Computed values

HSE06 run on Cd2Zn3S2Te3 [R3m] finished: lattice parameter a = 4.265 Å, c lattice constant = 52.49 Å, calculated density = 5.228 g/cc, ⟨dNN⟩ = 2.561 Å, minimum nearest-neighbour distance = 2.338 Å
r2SCAN+D3(BJ)-ATM+SOC run on Cd2Zn5Te7 [P1], aluminum at the zinc position (site 2 of 5), site fraction 1/10 (remark: doubtful: it includes the strain energy of another functional's geometry) finished: ΔE_sub = 1.37 eV
PBEsol run on Mg2Ag3In [Cmmm] finished: bulk elastic modulus = 76 GPa
r²SCAN run on Ba2GaTe4 [P21/m], bismuth at the tellurium position (site 2 of 3), site fraction 1/16 finished: lattice parameter a = 8.185 Å, b-axis length = 6.810 Å, c lattice constant = 9.903 Å, average distance from the dopant site to its nearest neighbor = 2.656 Å, ΔV_atom/V_atom = 0.320 %